Calculations on full-Heusler Co2FeSn with DFT (r2SCAN) yield a volume per atom of 13 Å³ per atom.

With UppASD on a fit to orders in HSE06, we obtain for α-ferric oxide (space group R-3c) a Néel temperature TN adopted in atomistic spin dynamics (ASD) of 1070 K, a highest magnon frequency at 300 K of 23.8 THz and a line width Δν of the topmost magnon mode at 300 K of 1.2 THz.